formula & space group & system & theory & calculated VBM–CBM gap [eV] \\
\hline
ordered PbSe$_{0.4}$Te$_{0.6}$ & No. 139 & - & HSE12 & 1.02 \\
cesium magnesium thallium telluride (CsMgTlTe$_2$) & No. 12 & (010) slab, 7.0 Å thin film & GGA-PBEsol & 1.74 \\
ZnTiN2 & Pna21 & (010) surface, 16.2 Å film & r2SCAN+rVV10 & 2.10 \\
barium tantalum arsenide (Ba$_2$TaAs$_3$) & - & (100) thin film, film thickness ~13 Å, plane indexed on the ordered lattice, Sb replacing the outermost As atoms & optPBE-vdW & 0.00 \\
magnesium lead tin sulfide (MgPb$_3$SnS$_5$) & No. 160 & - & HSEsol & 0.43 \\
Zr2TaSe6 & C2/m & sheet, 2 layers & rVV10 & 0.00 \\
niobium sulfide (Nb$_5$S$_4$) & No. 87 & - & r2SCAN+SOC & 0.00 \\
PbFI & No. 129 & - & GW (G0W0@r2SCAN) & 2.94 \\